HISS run on Hf4BiAsP2 [P-6m2, No. 187], (11-20) facet, 9.3 Å thick film finished: D(E) averaged from about 0.2 eV below to about 0.2 eV above EF = 0.245 states/eV per atom
r²SCAN run on Ca3Ni2Sn4 [C2/m, No. 12] finished: D(E) averaged from about 0.2 eV below to about 0.2 eV above EF = 0.515 states/eV per atom
SG4 run on Y3FeAg [P21/m, No. 11], (010) facet, 7.6 Å thick film finished: D(E) averaged from about 0.2 eV below to about 0.2 eV above EF = 1.153 states/eV per atom
HSE06 run on BaPt4Si4 [I4/m, No. 87], (100) facet, 8.4 Å thick film finished: D(E) averaged from about 0.2 eV below to about 0.2 eV above EF = 0.288 states/eV per atom
r²SCAN run on Ba2Cd [I4/mmm, No. 139], (110) facet, 8.9 Å thick film finished: D(E) averaged from about 0.2 eV below to about 0.2 eV above EF = 1.094 states/eV per atom
r²SCAN run on ZrCu2Ga [Fm-3m, No. 225], (110) facet, 4.3 Å thick film finished: D(E) averaged from about 0.2 eV below to about 0.2 eV above EF = 0.768 states/eV per atom
HISS run on CaMg2Cu4 [I4/mcm, No. 140], (100) facet, 7.7 Å thick film (remark: doubtful) finished: D(E) averaged from about 0.2 eV below to about 0.2 eV above EF = 0.265 states/eV per atom
HSEsol+SOC run on HfNb6Mo2, (001) thin film, slab thickness of about 9 Å, indexed in the ordered cell, Nb atoms nearest the surface replaced with Ti finished: D(E) averaged from about 0.2 eV below to about 0.2 eV above EF = 0.737 states/eV per atom
HLE17 run on Ta4Ir [I4/m, No. 87], (101) facet, 9.0 Å thick film finished: D(E) averaged from about 0.2 eV below to about 0.2 eV above EF = 0.912 states/eV per atom
BEEF-vdW run on CaY2O2 [I4/mmm, No. 139] finished: D(E) averaged from about 0.2 eV below to about 0.2 eV above EF = 0.612 states/eV per atom
HSE06 run on GaAl2C [P63/mmc, No. 194], (10-10) facet, 10.6 Å thick film finished: D(E) averaged from about 0.2 eV below to about 0.2 eV above EF = 0.132 states/eV per atom
r2SCAN-L run on Ir8Rh2Co [C2/m], (001) surface, 11.6 Å film (remark: doubtful: the run may have ended in a false, metastable or unconverged electronic or spin state) finished: D(E) averaged from about 0.2 eV below to about 0.2 eV above EF = 1.373 states/eV per atom, spin polarization near the Fermi level = 0.82 %, largest atomic spin magnetic moment = 0.247 μB
mBEEF run on Pd7InGe2 [I4/mmm] finished: D(E) averaged from about 0.2 eV below to about 0.2 eV above EF = 0.289 states/eV per atom
PBEsol run on LaAuCuGa2 [P4/nmm] finished: D(E) averaged from about 0.2 eV below to about 0.2 eV above EF = 0.589 states/eV per atom
LDA run on IrPt [I41/amd, No. 141], (001) facet, 11.6 Å thick film finished: D(E) averaged from about 0.2 eV below to about 0.2 eV above EF = 1.383 states/eV per atom
HSE06 run on MoO2, (110) thin film, thickness ~10 Å, Se replacing the outermost O atoms finished: D(E) averaged from about 0.2 eV below to about 0.2 eV above EF = 0.347 states/eV per atom
r²SCAN run on LaAuCu2 [R3m, No. 160] finished: D(E) averaged from about 0.2 eV below to about 0.2 eV above EF = 0.605 states/eV per atom, avg. Fermi velocity vF = 4.626 10⁵ m/s
HSE06 run on TaRu3 [P63/mmc, No. 194], (0001) facet, 6.5 Å thick film finished: D(E) averaged from about 0.2 eV below to about 0.2 eV above EF = 0.737 states/eV per atom
LDA run on SrRhCoSi2 [I-4m2, No. 119], (100) facet, 8.0 Å thick film finished: D(E) averaged from about 0.2 eV below to about 0.2 eV above EF = 0.542 states/eV per atom
PBEsol run on Sc2RhZn [Fm-3m, No. 225], (110) facet, 11.5 Å thick film (remark: doubtful) finished: D(E) averaged from about 0.2 eV below to about 0.2 eV above EF = 0.698 states/eV per atom
LDA run on Bi2AsS [R-3m, No. 166], (11-20) facet, 6.0 Å thick film (remark: doubtful) finished: D(E) averaged from about 0.2 eV below to about 0.2 eV above EF = 0.472 states/eV per atom
PBEsol run on MoRu2 [P63/mmc, No. 194], (0001) facet, 13.0 Å thick film finished: D(E) averaged from about 0.2 eV below to about 0.2 eV above EF = 0.992 states/eV per atom
HISS run on ScZrPSe [R3m, No. 160] finished: D(E) averaged from about 0.2 eV below to about 0.2 eV above EF = 0.213 states/eV per atom, avg. Fermi velocity vF = 3.770 10⁵ m/s
r²SCAN run on TaCo3 [I4/mmm, No. 139], (100) facet, 5.4 Å thick film finished: D(E) averaged from about 0.2 eV below to about 0.2 eV above EF = 0.864 states/eV per atom, spin polarization near the Fermi level = -37.71 %, largest atomic spin magnetic moment = 1.906 μB